Computed values

Q: What does harmonic transition-state theory on RPBE//rev-vdW-DF2 give for CH3CO* → CH3* + CO* on Ru(0001)?
A: The log₁₀ of the forward rate constant kf (s⁻¹) at 200 °C is 1.7, the log₁₀ of the forward rate constant kf (s⁻¹) at 300 °C is 3.6, the log₁₀ of the forward rate constant kf (s⁻¹) at 400 °C is 4.9 and the log10 of the reverse reaction rate per site in s⁻¹ at unit coverages and 300 °C is -3.1.

Q: What does harmonic transition-state theory on r²SCAN+rVV10//rev-vdW-DF2 give for the reaction Ta(NH)Br3* → Ta(NH)Br2* + Br* on N-terminated ε-TaN(10-11) (remark: the same calculation in rev-vdW-DF2 missed its lab check on barriers)?
A: The log₁₀ of the forward rate constant kf (s⁻¹) at 200 °C is 11.7, the log₁₀ of the forward rate constant kf (s⁻¹) at 300 °C is 11.8, the log₁₀ of the forward rate constant kf (s⁻¹) at 400 °C is 11.9 and the log10 of the reverse reaction rate per site in s⁻¹ at unit coverages and 300 °C is 0.8.

Task: estimate the harmonic transition-state theory on r²SCAN+rVV10//rev-vdW-DF2 result for the reaction SiHF3* → SiHF2* + F* on Rh(211) (remark: the same calculation in rev-vdW-DF2 missed its lab check on barriers; it probably has a faster way to split; DFT didn't follow the whole path; the slab's lower magnetic state isn't used).
Answer: log₁₀ of the forward rate constant kf (s⁻¹) at 200 °C 6.2, log₁₀ of the forward rate constant kf (s⁻¹) at 300 °C 7.1, log₁₀ of the forward rate constant kf (s⁻¹) at 400 °C 7.8, log10 of the reverse reaction rate per site in s⁻¹ at unit coverages and 300 °C 7.3 and common logarithm of the reaction probability per molecule striking the surface from the gas at 300 °C -5.0

Task: estimate the harmonic transition-state theory on RPBE//rev-vdW-DF2 result for acac_ad + HCOOH_ad → Hacac_ad + HCOO_ad on the (110) surface of Mo (Hacac: acetylacetone (enol), acac: acetylacetonate).
Answer: common logarithm of the rate constant of the forward reaction in s⁻¹ per site, at 200 °C and unit coverages 6.9, common logarithm of the rate constant of the forward reaction in s⁻¹ per site, at 300 °C and unit coverages 7.9, common logarithm of the rate constant of the forward reaction in s⁻¹ per site, at 400 °C and unit coverages 8.5 and log10 of the reverse reaction rate per site in s⁻¹ at unit coverages and 300 °C 10.0

Task: estimate the harmonic transition-state theory on rev-vdW-DF2 result for *AlH3 + *ScI3 → *AlH3I + *ScI2 on the mixed Al/Sc-terminated Al3Sc(111) surface (remark: this method missed its lab check on barriers; the barrier may be too low, as DFT didn't follow the whole path).
Answer: common logarithm of the rate constant of the forward reaction in s⁻¹ per site, at 200 °C and unit coverages -2.9, common logarithm of the rate constant of the forward reaction in s⁻¹ per site, at 300 °C and unit coverages -0.3 and common logarithm of the rate constant of the forward reaction in s⁻¹ per site, at 400 °C and unit coverages 1.5

Q: What does harmonic transition-state theory on optB88-vdW//rev-vdW-DF2 give for the reaction CH2CCHCC* → CHCCHCC* + H* on Al/Ni-terminated NiAl(110) (remark: the same calculation in rev-vdW-DF2 missed its lab check on barriers)?
A: The log₁₀ of the forward rate constant kf (s⁻¹) at 200 °C is 1.6, the log₁₀ of the forward rate constant kf (s⁻¹) at 300 °C is 3.6, the log₁₀ of the forward rate constant kf (s⁻¹) at 400 °C is 5.1 and the log10 of the reverse reaction rate per site in s⁻¹ at unit coverages and 300 °C is 8.3.

Q: What does harmonic transition-state theory on RPBE//rev-vdW-DF2 give for the reaction Cu(dmap)2* → Cu(CH3N(CH3)CH2C(CH3)O)(dmap)* + H* on Al-terminated θ-CuAl2(001) precovered with 1.6 dmap per nm² (1.83 nm² cell, dmap: 1-dimethylamino-2-propoxide) (remark: the layer rearranges into a higher form than its reference, and a lower one may exist; may be too fast, as any rise to the separated fragments isn't counted)?
A: The log₁₀ of the forward rate constant kf (s⁻¹) at 200 °C is 1.5, the log₁₀ of the forward rate constant kf (s⁻¹) at 300 °C is 3.6, the log₁₀ of the forward rate constant kf (s⁻¹) at 400 °C is 5.1 and the decadic logarithm of the reactive sticking coefficient at 300 °C in the absence of blocking by the layer is -8.4.

Task: estimate the harmonic transition-state theory on rev-vdW-DF2 result for SiH3 transfer from adsorbed cyclo[C(CH2CH3)(SiH3)CHCHCHCH] to the Ru/Si-terminated (110) surface of CsCl-type RuSi to leave adsorbed EtCp (remark: this method missed its lab check on barriers; it probably has a faster way to split).
Answer: log₁₀ of the forward rate constant kf (s⁻¹) at 200 °C 2.5, log₁₀ of the forward rate constant kf (s⁻¹) at 300 °C 4.7, log₁₀ of the forward rate constant kf (s⁻¹) at 400 °C 6.2, log10 of the reverse reaction rate per site in s⁻¹ at unit coverages and 300 °C 3.8 and common logarithm of the reaction probability per molecule striking the surface from the gas at 300 °C 0.0